DFT results

compound	space group	case	functional	remark	result
CoScC2	-	(100) slab, about 12 Å thick, with Ir for the outermost Co	r²SCAN	-	work function 4.37 eV
tetragonal Co2RuTa (100)	I4/mmm, #139	9.2 Å film	HSE06	doubtful: it includes the strain energy of another functional's geometry	surface energy 3.29 J/m²
cubic CrV (111)	Fd-3m, #227	13.3 Å film	HSE06	-	work function 4.04 eV
tetragonal Ga2Ru4Sc3Hf3	I4/mmm, #139	-	PBEsol	-	longitudinal speed of sound in a polycrystal 5.041 km/s; transverse speed of sound in a polycrystal 2.783 km/s; elastic Debye temperature 360.6 K
tetragonal AlTi8C4	I4/m, #87	-	HSE12s	-	density of states within about 0.4 eV of the Fermi level 0.436 states/eV per atom
tetragonal Ti3As	I-4, #82	-	r2SCAN+D3(BJ)-ATM	-	density of states within about 0.4 eV of the Fermi level 0.787 states/eV per atom
trigonal Ag2TiF8	P-3m1, #164	-	PBEsol	-	volume 13.9 Å³ per atom
orthorhombic Bi2OS2	Cmc2_1, #36	neutral S vacancy (3-fold site), 30-atom cell, from the pure elements	MACE-MPA-0 (machine-learned potential)	doubtful: it relaxed to a cell whose proportions differ from the given one's by over 8%	formation energy 1.70 eV
tetragonal PtTa	P4/nmm, #129	-	r2SCAN+D3(BJ)	-	formation energy -0.68 eV per atom
Y2NiP	Amm2	(010) surface, 11.6 Å film	r²SCAN	-	mean distance to the nearest neighbour 2.602 Å; distance between the film's outermost nuclei 9.863 Å; shortest distance between two atoms 2.258 Å
hexagonal Ga2CuTi6	P-62m, #189	-	r²SCAN	-	lattice constant a 7.292 Å; lattice constant c 3.140 Å
tetragonal ordered Mg0.5Hg0.25Zn0.25S (100)	I-42m, #121	14.2 Å film	HSE06	-	calculated band gap 2.86 eV